{"compound": "GaSb", "space_group": "F-43m", "system": "in shear on (001) along [110], other stresses relaxed", "method": "r²SCAN", "Ga-Sb bond length (most elongated bond of this type) under a shear strain of 17.5% [Å]": 2.777, "Ga-Sb bond length (most elongated bond of this type) under a shear strain of 21% [Å]": 2.809, "Ga-Sb bond length (most elongated bond of this type) under a shear strain of 24.5% [Å]": 2.843, "Ga-Sb bond length (most elongated bond of this type) under a shear strain of 28% [Å]": 2.882, "Ga-Sb bond length (most elongated bond of this type) under a shear strain of 31.5% [Å]": 2.914, "Ga-Sb bond length (most elongated bond of this type) under a shear strain of 35% [Å]": 2.905}